Relaxed structures from a DFT study of a (101) superlattice of rutile TiO2 and ZrO2; 3 and 1 cation planes in turn, stress-free

They can include metastable forms, forms that only their symmetry keeps from distorting, and reference structures, such as a clean host or a free molecule. Many lattices were held, and may come from another functional. Learned potentials proposed many of the starting structures, and made any amorphous part.

A crystal, started in the rutile structure (Ti3ZrO8), relaxed in PBEsol with the lattice free:
{"group": "P2_1/c", "cell": {"a": 10.172, "b": 4.663, "c": 5.555, "beta": 95.95}, "sites": [["O", "4e", 0.0866, 0.1768, 0.2137], ["O", "4e", 0.1865, 0.702, 0.0108], ["O", "4e", 0.3317, 0.1966, 0.9747], ["O", "4e", 0.4278, 0.6968, 0.7675], ["Ti", "2b", 0.5, 0, 0], ["Ti", "4e", 0.261, 0.5015, 0.7654], ["Zr", "2c", 0, 0, 0.5]]}

A crystal, started in the rutile structure (Ti3ZrO8), relaxed in r2SCAN+rVV10 with the lattice free:
{"group": "P2_1/c", "cell": {"a": 10.202, "b": 4.66, "c": 5.553, "beta": 96.24}, "sites": [["O", "4e", 0.0864, 0.1754, 0.2128], ["O", "4e", 0.1868, 0.7021, 0.0111], ["O", "4e", 0.3316, 0.1964, 0.9744], ["O", "4e", 0.4279, 0.6966, 0.768], ["Ti", "2b", 0.5, 0, 0], ["Ti", "4e", 0.2609, 0.5022, 0.7637], ["Zr", "2c", 0, 0, 0.5]]}

A crystal, started in the rutile structure (Ti3ZrO8), relaxed in LDA with the lattice free:
{"group": "P2_1/c", "cell": {"a": 10.101, "b": 4.627, "c": 5.502, "beta": 96.1}, "sites": [["O", "4e", 0.0865, 0.1751, 0.2122], ["O", "4e", 0.1869, 0.7023, 0.0119], ["O", "4e", 0.3312, 0.1959, 0.9745], ["O", "4e", 0.4283, 0.697, 0.7684], ["Ti", "2b", 0.5, 0, 0], ["Ti", "4e", 0.2608, 0.5025, 0.7612], ["Zr", "2c", 0, 0, 0.5]]}
